PBEsol predicts that Sc2CdS4 thiospinel has an atomic volume of 21.7 Å³/atom.